## the gas-phase dissociation SiF2(OSiMe3)⁺ (rearranged) → SiF2 + OSiMe3⁺ (rearranged)
ωB97M-V//ωB97X-D3(BJ) results
remark: not checked against measurements
0 K dissociation energy: 3.65 eV

## gas-phase dissociation SiF2(NHtBu)⁻ → SiF2⁻ + NHtBu
ωB97M-V//ωB97X-D3(BJ) results
remark: not checked against measurements
0 K dissociation energy: 3.82 eV

## bond cleavage in gaseous SO2Br⁻ yielding SO2⁻ and a neutral Br atom
ωB97M-V//ωB97X-D3(BJ) results
remark: not checked against measurements
0 K dissociation energy: 2.93 eV

## gas-phase dissociation SiMe3(NEt2)⁺ → SiMe2(NEt2)⁺ + CH3
ωB97M-V//ωB97X-D3(BJ) results
remark: not checked against measurements
0 K dissociation energy: 1.76 eV